DFT results

M-phase (P21/c) Hf0.5Zr0.5O2 (110) film with 8 layers of metal ions and vacuum on both sides, Hf and Zr in alternate planes, bare
functional: r2SCAN+rVV10
remark: not checked against measurements
d_7,8 (cation layers numbered from the higher-E_vac surface): 1.268 Å